Computed values

amorphous InGaZnO4 (cooled at 270 K/ps), O atom (bonded to 1 In, 2 Ga and 1 Zn; 2.67 Å from the defect) at an O vacancy (charge +2; the missing O was bonded to 2 In, 1 Ga and 1 Zn; nearest metals In at 2.3 Å, Zn at 2.5 Å, In at 3.0 Å, Ga at 3.3 Å and Ga at 3.4 Å); LAK on r2SCAN geometries (remark: such values missed their lab check; a learned potential made the glass; includes a lasting rearrangement of the glass); quadrupole coupling C_Q of ¹⁷O: 1.15 MHz